First-principles data

| Formula | Symmetry | Theory | Theoretical smallest valence-to-conduction band gap at the same k-point [eV] |
|---|---|---|---|
| orthorhombic Zn$_2$CdS$_3$ | Cmc2$_1$ | RS-DDH | 3.121 |